According to r²SCAN on r²SCAN+rVV10 geometries, a surface Ge atom (bonded to 3 Si, and to C of the adsorbate; 0.6 Å below the adsorbate-free surface's top heavy atom) beside intact adsorbed CO2 on bare Si0.5Ge0.5(100), with buckled dimers (p(2×2)) (coverage 0.82 per nm²) (remark: one random arrangement of the alloy) has a ground-state partial charge on Ge from Bader analysis of -0.06 e and a Bader atomic charge q(Ge) in the core-hole final state, hole charge counted of -0.67 e.

At the r2SCAN meta-GGA level, Ge migration by the interstitial mechanism in HfC (Fm-3m) shows a q_Bader(Ge) at the transition state of 0.45 e, a Ge magnetic moment at the saddle point of 0 μ_B, a relaxation volume ΔV_rel at the transition state of 22.6 Å3, a d_min(Ge-C) at the TS of 1.84 Å and a d_min(Ge-Hf) at the TS of 2.26 Å.

At the r2SCAN meta-GGA level, one added atom of germanium in HfN (Fm-3m) (on a N site, having kicked out the N atom) shows a QTAIM atomic charge q(Ge) of -1.00 e, a magnetic moment on the Ge atom of 0 μ_B, a V_rel of 24.9 Å3 and a shortest Ge-N interatomic distance of 1.84 Å.

At the r2SCAN meta-GGA level, amorphous W2C with one added Ge atom (largest interstitial voids as initial sites, relaxed, arithmetic mean over sites) (remark: a learned potential made the glass) shows an atoms-in-molecules (AIM) charge on Ge at the saddle of the easiest diffusion jump of -0.23 e, a Bader volume of Ge at the saddle point of the lowest-barrier hop of 15.0 Å3, a magnetic moment of Ge at the easiest hop's saddle of 0 μ_B and a nearest-neighbour distance of Ge at the saddle point of the lowest-barrier hop of 2.21 Å.

According to r2SCAN meta-GGA, Ge replacing Pt (Ge_Pt) in Al2Pt (Fm-3m) has a QTAIM atomic charge q(Ge) of -2.77 e, a magnetic moment on the Ge atom of 0 μ_B, a V_rel of 2.7 Å3 and a shortest Ge-Al interatomic distance of 2.63 Å.

At the r2SCAN meta-GGA level, a substitutional Au impurity (Au_Ge) in Ge (at the measured lattice, charge -1, atom: Ge with 3 Ge at 2.42 to 2.45 Å and 1 Au at 2.43 Å, 2.4 Å from the defect) (remark: the ground state's spin is unsure) shows a ground-state q_Bader(Ge) of 0.13 e and a shift in the QTAIM atomic charge of Ge from its value in the defect-free crystal of 0.13 e.

At the r2SCAN meta-GGA level, amorphous Ta40W35Si25 with one added Ge atom (largest interstitial voids as initial sites, relaxed, arithmetic mean over sites) (remark: a learned potential made the glass) shows a Bader charge of Ge at rest of -0.83 e, an atomic volume of Ge at its relaxed site from Bader analysis of 16.7 Å3, a magnetic moment of Ge at rest (not at a saddle point) of 0 μ_B and a distance from Ge to its nearest neighbor at rest of 2.45 Å.